DFT results

crystal & space group & method & incompressibility [GPa] \\
\hline
Hf4AgCu & P4/mmm & SevenNet-0 (machine-learned potential) & 121 \\